Calculations on Ru substituting for Ti in NiAs-type TiSe (P63/mmc) (1 in 18) with AM05 (remark: doubtful: it includes the strain energy of another functional's geometry) yield a substitution energy of 3.17 eV.

With r2SCAN+rVV10, we obtain for Te-site Se (site 1 of 3) in Sn₅Te₆ (C2/m) (1-in-18 replacement) (remark: doubtful: it includes the strain energy of another functional's geometry) a substitution energy of -0.25 eV.

With DFT (PBEsol), we obtain for Ag-site Cu (site 1 of 3) in Ba₂Ag₄Ga₃Al (C222) (1-in-12 replacement) a substitution energy of 0.20 eV.

With DFT (r2SCAN), we obtain for P-site Ge in BaNi₂P₂O₈ (R3̄) (1-in-8 replacement) (remark: not the ground state; doubtful: it includes the strain energy of another functional's geometry) a substitution energy of 4.60 eV.

With DFT (LDA), we obtain for N-site S in Ti₃TaN (Pm3̄m) (1-in-8 replacement) (remark: doubtful: it includes the strain energy of another functional's geometry) a substitution energy of 2.87 eV.

Calculations on Zn substituting for Cd in FrCdCl3 (Pm-3m) (1 in 8) with DFT (PBEsol) yield a substitution energy of 0.24 eV.

Calculations on Cd substituting for Ga (site 1 of 2) in In3Ga2Al3As8 (Cm) (1 in 6) with OFR2 (remark: doubtful: it includes the strain energy of another functional's geometry) yield a substitution energy of 0.96 eV.

With DFT (PBEsol), we obtain for Ge substituting for Sb in SbFeO2F2 (C2/c) (1 in 6) a substitution energy of 0.69 eV.

With DFT (r2SCAN), we obtain for vanadium-site Nb in CaV₂O₆ (C2/m) (1-in-6 replacement) (remark: doubtful: it includes the strain energy of another functional's geometry) a substitution energy of -0.98 eV.

With r2SCAN+rVV10, we obtain for Mo-site Hf in 2H-MoTe₂ (1-in-8 replacement) a substitution energy of -0.68 eV.

Calculations on Ti-site W in ScTiNi₄Al₂ (P4/mmm) (1-in-4 replacement) with PET-OMat-S (machine-learned potential) yield a substitution energy of 1.43 eV.

With DFT (r2SCAN), we obtain for Mo-site Mg in monoclinic ZnMoO₄ (1-in-4 replacement) (remark: doubtful) a substitution energy of 7.43 eV.

Calculations on Rh substituting for Sn in Cu2HgSnTe4 (I-42m) (1 in 4) with hybrid DFT (HSE06) (remark: doubtful: it includes the strain energy of another functional's geometry) yield a substitution energy of 1.22 eV.

Calculations on In-site Cd in Ba₂InGa₃Ge₄ (P4̄m2) (1-in-4 replacement) with r2SCAN+rVV10 (remark: doubtful) yield a substitution energy of -0.15 eV.

Calculations on Ba-site Ca in BaMnAl₃ (Pm3̄m) (1-in-8 replacement) with hybrid DFT (HSE06) (remark: doubtful: it includes the strain energy of another functional's geometry) yield a substitution energy of -0.01 eV.

Calculations on Se-site Bi in ordered Mg₀.₅Cd₀.₅Se (P4̄m2) (1-in-16 replacement) with r2SCAN+rVV10 (remark: doubtful: it includes the strain energy of another functional's geometry) yield a substitution energy of 3.42 eV.

With BEEF-vdW, we obtain for Nb substituting for Zr in Sc3ZrSn2N2 (P3m1) (1 in 4) (remark: doubtful: it includes the strain energy of another functional's geometry) a substitution energy of 1.06 eV.

Calculations on Zr-site Ti in Ruddlesden-Popper Ba₂ZrO₄ (I4/mmm) (1-in-5 replacement) with hybrid DFT (HSE06) yield a substitution energy of 0.83 eV.

Calculations on Pt-site Re in moncheite (PtTe₂) (1-in-9 replacement) with DFT (PBEsol) yield a substitution energy of 2.13 eV.

With DFT (PBEsol), we obtain for N-site O in anti-ReO3-type Na₃N (1-in-8 replacement) a substitution energy of -4.48 eV.

Calculations on In-site Sr (site 1 of 2) in gamma-InSe (1-in-14 replacement) with r2SCAN+D3(BJ) (remark: doubtful: it includes the strain energy of another functional's geometry) yield a substitution energy of -1.46 eV.

Calculations on In-site Al (site 1 of 3) in Ag₂In (P6̄m2) (1-in-16 replacement) with hybrid DFT (HSE06) (remark: doubtful: it includes the strain energy of another functional's geometry) yield a substitution energy of 0.05 eV.

Calculations on S substituting for P in BaSrAg2P2 (P-3m1) (1 in 8) with PET-OMat-S+D3(BJ) (machine-learned potential) yield a substitution energy of -0.78 eV.

With DFT (r2SCAN), we obtain for Ge-site Ga in natisite-type Na₂TiGeO₅ (1-in-4 replacement) a substitution energy of 2.01 eV.

With DFT (r2SCAN), we obtain for Cu-site Au in elpasolite Rb₂NaCuF₆ (1-in-4 replacement) a substitution energy of 3.01 eV.

Calculations on W-site Ta in WZnAl₂ (I4̄m2) (1-in-9 replacement) with DFT (PBEsol) yield a substitution energy of -0.29 eV.

Calculations on B-site Ga in Ta₂CrB₂ (P4/mbm) (1-in-12 replacement) with DFT (r2SCAN) yield a substitution energy of 2.93 eV.

Calculations on N-site O (next to 6 Ti) in HfTi₂N₃ (P4/nmm) (1-in-24 replacement) with OFR2 (remark: doubtful: it includes the strain energy of another functional's geometry) yield a substitution energy of -1.43 eV.

Calculations on Sb substituting for Ge in Si4C3Ge (Amm2) (1 in 4) with PET-OMat-S (machine-learned potential) yield a substitution energy of 2.52 eV.

With hybrid DFT (HSE06), we obtain for Ni substituting for Au in LaPdAuIn (R3m) (1 in 8) a substitution energy of 0.73 eV.

Calculations on Ga-site In (site 3 of 5) in Ga₇BAs₄Sb₄ (Amm2) (1-in-14 replacement) with DFT (LDA) (remark: doubtful: it includes the strain energy of another functional's geometry) yield a substitution energy of 0.33 eV.

With DFT (LDA), we obtain for Al-site vanadium in chalcopyrite AgAlTe₂ (1-in-8 replacement) (remark: doubtful: it includes the strain energy of another functional's geometry) a substitution energy of 1.68 eV.